Simulation summary

With r²SCAN, we obtain for CaIn in Pm-3m, No. 221 a one-dimensional rms displacement of Ca atoms at 0 K of 0.056 angstrom and a one-dimensional rms displacement of In atoms at 0 K of 0.049 angstrom.
Calculations on Mg₂VN₃ in Cmc2₁, No. 36 with r²SCAN yield a one-dimensional rms displacement of Mg atoms at 0 K of 0.052 angstrom, a one-dimensional rms displacement of V atoms at 0 K of 0.036 angstrom and a one-dimensional rms displacement of N atoms at 0 K of 0.054 angstrom.